Q: What does r2SCAN+rVV10//rev-vdW-DF2 give for the reaction CH2CHCHCH2* → CH2CHCCH2* + H* on Ru(10-15) (remark: not checked against measurements)?
A: The ΔE of reaction with adsorbates at infinite separation is 0.21 eV.

Task: estimate the detailed balance with unit sticking on r2SCAN+rVV10//rev-vdW-DF2 result for SiCl3CH3 adsorbed at the (011) face of IrSi with Si termination (axis convention b < a < c) (remark: the same calculation in rev-vdW-DF2 missed its lab check on binding energies).
Answer: common logarithm of the desorption rate coefficient k_des in s⁻¹ at 200 °C 10.6, common logarithm of the desorption rate coefficient k_des in s⁻¹ at 300 °C 11.4 and common logarithm of the desorption rate coefficient k_des in s⁻¹ at 400 °C 12.0

Q: What does rev-vdW-DF2 give for CH2CNH(ads) on NiSi2(111) with Si termination?
A: The vibrational zero-point energy change accompanying adsorption is 0.09 eV, the net atoms-in-molecules (AIM) charge of the adsorbate is -1.83 e, the work function change upon adsorption at one adsorbate per 1.15 nm² is -0.44 eV and the highest adsorbate normal-mode frequency (harmonic approximation) is 3378 cm⁻¹.

Q: What does r2SCAN give for luberoite (Pt5Se4) (structure optimized with r2SCAN, axes chosen so that c > a > b)?
A: The ⟨vF⟩ is 5.51 ×10⁵ m/s.

Task: estimate the PBEsol result for wurtzite AlN with Mg on 4.17% of the cation sites and Ge on 4.17% of the cation sites (stress-free, one quasi-random Al44Mg2Ge2N48 cell).
Answer: stiffened longitudinal acoustic velocity along c 10.53 km/s

Task: estimate the scalar-relativistic r2SCAN result for an isolated pair of neutral Xe and Pt atoms (lowest electronic state found, spin-unrestricted).
Answer: Nα − Nβ at R = 0.4 Å 2, Nα − Nβ at R = 0.45 Å 2, Nα − Nβ at R = 0.5 Å 2, Nα − Nβ at R = 0.6 Å 2, Nα − Nβ at R = 0.8 Å 2 and Nα − Nβ at R = 0.9 Å 2

Task: estimate the r2SCAN+rVV10 result for an inhibitor layer of butylphosphonic acid (bound by BuPO3H2 → PC4H10O3* + H*) on AlN(0001), with NH2 on three in four of the top Al atoms and NH3 on the rest (1.00 nm² cell, 1.0 molecules per nm²) (remark: the polar slab has an unscreened field; this layer may not form).
Answer: fraction of surface area covered by the molecules' vdW spheres 0.40, D_max of the openings in the layer 5.7 Å and average layer height above the surface, taken at the molecules' uppermost atoms 4.9 Å

Task: estimate the r2SCAN+rVV10 on r2SCAN geometries result for Mo interstitial in a-Nb2O5 (q = +6, mean over supercells) (remark: not checked against measurements; a learned potential made the glass; a saddle is unconfirmed; a lower path may be missing).
Answer: migration energy barrier to a distance of 10 Å, referenced to the lowest site 4.30 eV